Computed values

TaMo5 (Cmmm) was studied in r²SCAN, where its volumetric mass density equals 11.45 g/cc, its mean nearest-neighbour (NN) spacing equals 2.735 angstrom, its length of lattice vector a equals 4.486 angstrom, its cell length b equals 9.537 angstrom, its unit-cell parameter c equals 4.480 angstrom and its avg. NN distance at the Ta site (8 neighbors) equals 2.759 angstrom.

Within MS0, ordered Cd$_{0.25}$Mg$_{0.75}$S$_{0.25}$Te$_{0.75}$ (R3m) is found to have a hole effective mass m$_{h}$* harmonically averaged over directions of 0.432 m0.

Pb$_{2}$Ba$_{2}$SbSe$_{2}$Br (I4/mmm) was studied in optB88-vdW (remark: doubtful: the gap is so narrow that the bands may be inverted), where its hole effective mass m$_{h}$* harmonically averaged over directions equals 0.344 m0.

Within PET-MAD-S 1.6 (machine-learned potential), CsMgBeBr5 (P1) (on the lattice of CsMgBeCl5) (remark: without LO-TO splitting) is found to have a highest phonon wavenumber at q = 0 (without LO–TO splitting) of 564 cm-1.

Within HSE06, Zr5In (P-62m) is found to have a calculated electronic band gap of 0.00 eV.

BiHg$_{3}$ClI$_{2}$ (Pm) was studied in HSE06, where its cell volume per atom equals 39.4 A^3/atom.

TiCr5Ga2 (P-4m2) was studied in r²SCAN, where its cell volume per atom equals 12.4 A^3/atom.

Ti4WCu3 (P4/mmm) was studied in GGA-PBEsol, where its magnetization M equals 0.23 μB per atom.

VAlSr$_{2}$O$_{6}$ (Fm-3m) was studied in GGA-PBEsol (remark: doubtful), where its hole effective mass m$_{h}$* harmonically averaged over directions equals 1.055 m0.

GaAl2InAs2PSb (Pm) was studied in r2SCAN+rVV10, where its hole effective mass m$_{h}$* harmonically averaged over directions equals 0.182 m0.

Within r²SCAN, YTa2Ga4 (I4/mmm) is found to have a density of states within about 0.2 eV of the Fermi energy of 0.369 states/eV per atom.

Within r²SCAN, CuLiBaSi (R3m) (lattice parameters set to BaPdCuSi values) is found to have a density of states within about 0.2 eV of the Fermi energy of 0.365 states/eV per atom, a ⟨v$_{F}$⟩ of 4.829 10⁵ m/s, a free-carrier plasma energy averaged over all directions of 3.453 eV, a Drude ħω_p (ab-plane component) of 3.916 eV, an intraband plasma frequency ω$_{p}$ (E ∥ c) of 2.259 eV and a ρ$_{0λ}$ averaged over transport directions of 23.44 10⁻¹⁶ Ω m².

Within r²SCAN, InPdAgLa (R3m) is found to have a volumetric mass density of 8.265 g/cc, a mean nearest-neighbour (NN) spacing of 2.842 angstrom, a length of lattice vector a of 4.782 angstrom, a unit-cell parameter c of 14.24 angstrom and an avg. NN distance at the Ag site (10 neighbors) of 3.075 angstrom.

ScGaN2 (Pmmn) was studied in r²SCAN (remark: without LO-TO splitting), where its highest phonon wavenumber at q = 0 (without LO–TO splitting) equals 653 cm-1.

Within GGA-PBEsol, ZnMnSr$_{2}$O$_{2}$S$_{2}$ (Cm) is found to have a formation energy per atom of -1.84 eV/atom.

Within BEEF-vdW, WLuO$_{4}$ (P2/c) (+0.8% biaxial strain parallel to (010)) is found to have a cell volume per atom of 12.5 A^3/atom.

Within r2SCAN+D3(BJ)-ATM, HgSr$_{2}$F$_{6}$ (Immm) is found to have an ε(0) of 8.0.

Within GGA-PBEsol, Co$_{4}$MoTi$_{5}$ (P4/mmm) (+1.5% biaxial strain in (110), no Poisson relaxation) (remark: without LO-TO splitting) is found to have a highest phonon wavenumber at q = 0 (without LO–TO splitting) of 324 cm-1.

In$_{5}$AuSc (P4/mmm) was studied in PET-OMAD-S (machine-learned potential), where its formation energy per atom equals -0.25 eV/atom.

Within rVV10, MoSnS$_{4}$ (Pm) is found to have a formation energy per atom of -0.44 eV/atom.

Within HISS, AlNaSe$_{2}$ (C2/c) (+0.8% biaxial strain parallel to (001)) is found to have a lowest q = 0 optical phonon frequency ν$_{opt}$ (minus sign if imaginary) of 60.81 cm-1.

L11 PtCu (R-3m) was studied in LDA, where its cell volume per atom equals 13.0 A^3/atom.

Pt2Se3Te (P3m1) (-1% uniaxial strain along [1-100]) was studied in r2SCAN+D3(BJ) (remark: without LO-TO splitting), where its highest phonon wavenumber at q = 0 (without LO–TO splitting) equals 224 cm-1.

Within r²SCAN, Ti$_{2}$BaN$_{3}$ (Immm) (lattice parameters set to CaTi$_{2}$N$_{3}$ values) is found to have a density of states within about 0.2 eV of the Fermi energy of 0.276 states/eV per atom, a free-carrier plasma energy averaged over all directions of 3.236 eV and a ρ$_{0λ}$ averaged over transport directions of 20.38 10⁻¹⁶ Ω m².